Si-Si bond oxidation by Cl2 in water (silicon cluster model SiH2(SiH3)-SiH3), extra explicit H2O: 3, etchant: 1 mol/L, mechanism: one-step oxidation; r2SCAN-D4/SMD//B3LYP-D4 (remark: this method missed its lab check); Gibbs free energy of association of the separated reactants into the reactant complex at 25 °C 27.5 kJ/mol; Gibbs energy of the transition state relative to the separated reactants (Si-O forms, Si-Cl forms, Si-Si breaks, Cl-Cl breaks and 2 H transfers, 25 °C) 78.8 kJ/mol; Gibbs free energy change from the separated reactants to the product complex at 25 °C -337.7 kJ/mol